We ran a learned potential, at 300 K with vibrations, on a structure that the potential relaxed and DFT didn't on LiNi2H3 (space group C2/c, #15) and found that its finite-temperature volume V at 300 K (MLIP, vibrations included) is 6.72 Å³/atom.